First-principles data

Compound	System	Functional	Remark	log10 of the relative uptake rate on W(110) versus Si3N4 at 250 °C
bare W(110) versus amorphous Si3N4 with 4.3 NH2 and 4.3 NH per nm²	initial uptake of MoCl5 after the inhibitor hexafluoroacetylacetone (enol) (100 Pa; a full layer wherever it stays), precursor at 10 Pa	transition-state theory on rev-vdW-DF2//r2SCAN+rVV10 (no better than guessing on published processes)	this method missed its lab check on sticking probabilities; first steps on ideal surfaces, not a film's selectivity; one patch of a glass that a learned potential made; the slab has a lower form; this approach missed its lab check on selectivity; uptake on Si3N4 is rough; uptake on W(110) may be too high	13.8